Computed values

RuCoGa2 (Fm-3m), (110) surface, 8.3 Å film
functional: DFT-HSE06
work function: 4.7 eV

Ti4WRu3 (P4/mmm), (110) surface, 6.5 Å film
functional: DFT-r2SCAN
work function: 4.6 eV